{"formula": "Zn2Ca2Sr (100) surface", "sg": "Cmmm", "case": "4.4 Å film", "xc": "PET-OMAD-S (machine-learned potential)", "specific surface energy [J/m2]": 0.53}